Simulation summary

Pb4SSeTe2 [Pmmm, No. 47] was studied in HSE06, where its calculated bandgap equals 0.5 eV. Experimentally, NiS2 (pyrite, Pa-3) has a band gap of 0.3 eV. Within LDA, NiS2 (nickel disulphide) [P2_1/c, No. 14] is found to have a calculated bandgap of 0.0 eV. Within HSEsol, PbF3 [Fm-3m, No. 225] is found to have a calculated bandgap of 3.3 eV. Within HSE06, the (11-20) facet of Li2NbVSe4 [P-6m2, No. 187] (5.1 Å slab) is found to have a calculated bandgap of 0.2 eV.